First-principles data

According to r2SCAN, BaPdZn (#187) has a Vzz at the Ba nucleus of -7.44 ×10²¹ V/m², an EFG asymmetry (Ba) of 0.00, a size of the Ba NMR quadrupolar coupling CQ of 42.5 MHz, a highest pure quadrupole resonance frequency of barium of 21.2 MHz, a Vzz at the Pd nucleus of 6.18 ×10²¹ V/m² and an EFG asymmetry (Pd) of 0.00.
At the r2SCAN level, LaCuHf2N4 (#63) shows an elastic stiffness C11 of 435 GPa, an elastic stiffness C12 of 106 GPa, an elastic stiffness C13 of 94.0 GPa, an elastic stiffness C22 of 414 GPa, an elastic stiffness C23 of 117 GPa and an elastic stiffness C33 of 362 GPa.
According to r2SCAN+U, Mn3Sb(PO4)6 (R3) has a calculated Eg (with SOC) of 0.00 eV.
At the r2SCAN level, Ca2Cu4InGa3 (P-4m2) shows an electron occupation of the 3d subshell per copper atom of 9.7, a centre of gravity of the occupied Cu 3d states with respect to the Fermi energy of -3.27 eV, an electron occupation of the 5s subshell per indium atom of 1.2, a centre of gravity of the occupied In 5s states with respect to the Fermi energy of -5.74 eV, an electron occupation of the 5p subshell per indium atom of 2.5 and a centre of gravity of the occupied In 5p states with respect to the Fermi energy of -2.97 eV.
According to r2SCAN, Ca12MgCu5 (#71) has a plasma frequency of 2.64 eV, a Fermi velocity vF (rms) of 3.14 ×10⁵ m/s, a ρ0λ product of 24.4 ×10⁻¹⁶ Ω m², an ωp,min of 2.51 eV, a maximum plasma frequency of 2.72 eV and a figure of merit ρλ along the optimal transport axis of 23.2 ×10⁻¹⁶ Ω m².
At the r2SCAN level, BaMg11Al (#12) shows a L* (CIELAB colour) of 92, a CIELAB a* (+ red, − green) of 0.00, a yellowness (b*) of 0.00 and a C*ab of 0.00.
At the r2SCAN level, Mg6Zn5Ga (#65) shows an unscreened plasma energy of the conduction electrons of 8.19 eV, a smallest eigenvalue of the unscreened plasma frequency tensor of 8.11 eV, an energy of the lowest plasmon mode of 12.06 eV, a plasmonic figure of merit −ε′/ε″ at 633 nm of 3.4, a solar-weighted absorptance of an optically thick sample of 13 % and a light transmittance τv of a 10 nm layer of 27 %.
At the r2SCAN level, SrMgAuGe2 (#119) shows an electron occupation of the 5d subshell per gold atom of 9.7, a centre of gravity of the occupied Au 5d states with respect to the Fermi energy of -5.00 eV, an electron occupation of the 4s subshell per germanium atom of 1.6, a centre of gravity of the occupied Ge 4s states with respect to the Fermi energy of -8.74 eV, an electron occupation of the 4p subshell per germanium atom of 3.6 and a centre of gravity of the occupied Ge 4p states with respect to the Fermi energy of -2.82 eV.
At the r2SCAN level, La2CoGe2 (#12) shows a distance between the nearest cobalt and germanium atoms of 2.44 Å and a distance between the nearest lanthanum and germanium atoms of 3.05 Å.
According to r2SCAN, CrNi5Ir6 (#12) has a D(EF) of 1.02 per eV per atom.
According to r2SCAN, YNi2In2 (P4/nmm) has a Vzz at the Y nucleus of 1.38 ×10²¹ V/m² and an EFG asymmetry (Y) of 0.00.
At the r2SCAN level, Ti2NiSb (#11) shows a ⟨q_Bader⟩(Ti) of 1.31 e, a ⟨q_Bader⟩(Ni) of -1.39 e and a ⟨q_Bader⟩(Sb) of -1.23 e.
At the r2SCAN level, BaCu (Pnma) shows a formation energy per atom of 0.0 eV/atom.
At the r2SCAN level, La5Pd (#65) shows a real part of the dielectric constant at a wavelength of 633 nm of -13 and an imaginary part of the dielectric constant at a wavelength of 633 nm of 21.
At the r2SCAN+U level, AlNpF6 (#225) shows an E_above_hull of 113 meV per atom and a volumetric mass density of 4.47 g/cm^3.
According to r2SCAN, Ba2Pt6SnSi (#12) has a real part of the dielectric constant at a wavelength of 633 nm of 0.99 and an imaginary part of the dielectric constant at a wavelength of 633 nm of 21.
According to r2SCAN, TmNiIn (P-62m) has a Vzz at the In nucleus of -4.41 ×10²¹ V/m², an EFG asymmetry (In) of 0.70, a size of the In NMR quadrupolar coupling CQ of 82.3 MHz and a highest pure quadrupole resonance frequency of indium of 13.1 MHz.
At the r2SCAN level, Ba2SrWO6 (Pn-3) shows a ⟨q_Bader⟩(Ba) of 1.61 e, a ⟨q_Bader⟩(Sr) of 1.58 e, a ⟨q_Bader⟩(W) of 3.15 e and a ⟨q_Bader⟩(O) of -1.32 e.
At the r2SCAN+U shifted to the HSE06 gap level, Li4Cu3FeO8 (R-3m) shows a RI (long-wavelength limit) of 2.47, an ε∞ of 6.12, a refractive index n (λ = 589 nm) of 2.83, an optical anisotropy Δn in the long-wavelength limit of 0.205, a Δn at 589 nm of 0.289 and an absorption threshold for vertical transitions at α = 1 μm⁻¹ of 2.42 eV.
According to r2SCAN, Y2HgOsO8 (#65) has an E_above_hull of 44 meV per atom, an E_coh per atom of 5.37 eV/atom, a volumetric mass density of 6.91 g/cm^3 and a formation enthalpy with spin-orbit coupling of -2.073 eV/atom.
According to r2SCAN, Hf2Ti2C3 (C2/m) has a plasma frequency of 3.56 eV, a Fermi velocity vF (rms) of 4.32 ×10⁵ m/s, a ρ0λ product of 17.2 ×10⁻¹⁶ Ω m², an ωp,min of 2.26 eV, a maximum plasma frequency of 4.55 eV and a figure of merit ρλ along the optimal transport axis of 11.1 ×10⁻¹⁶ Ω m².
At the r2SCAN level, LaAgZn2 (#63) shows a ⟨q_Bader⟩(La) of 1.40 e, a ⟨q_Bader⟩(Ag) of -0.78 e and a ⟨q_Bader⟩(Zn) of -0.31 e.
At the r2SCAN level, LaAuZn2 (#38) shows an unscreened plasma energy of the conduction electrons of 3.63 eV, a smallest eigenvalue of the unscreened plasma frequency tensor of 3.33 eV, an energy of the lowest plasmon mode of 12.42 eV, a plasmonic figure of merit −ε′/ε″ at 633 nm of 0.37, a solar-weighted absorptance of an optically thick sample of 35 % and a light transmittance τv of a 10 nm layer of 24 %.
At the r2SCAN level, ZnV2O6 (#38) shows a conduction-band density-of-states effective mass of 2.6 m_e, a conduction-band effective DOS at room temperature of 1.1e+20 cm⁻³, a CB1–CB2 separation of 0.66 eV, a hole eff. mass of 2.8 m_e, a hole DOS effective mass of 5.3 m_e and an effective density of states in the valence band at room temperature of 3e+20 cm⁻³.